1. MnCo$_{5}$Ga$_{6}$ (Cmmm, No. 65): PET-OMat-S (machine-learned potential) (remark: without LO-TO splitting) highest optical phonon frequency at Γ 276 1/cm
2. TiAlN2 (R-3m): r²SCAN ρ 4.782 g/cm^3, average nearest-neighbor distance 2.050 Å, unit cell dimension a 2.907 Å, cell parameter along the c axis 14.64 Å, average nearest-neighbor distance at the 6-coordinate Al site 2.023 Å
3. C24H10F24N10Rh2 (P-1): HISS calculated bandgap 5.25 eV
4. InSc$_{2}$Al$_{4}$N$_{7}$ (R3m, No. 160), under biaxial strain of +1% in the (0001) plane: r²SCAN strain perpendicular to the (0001) plane -0.479 %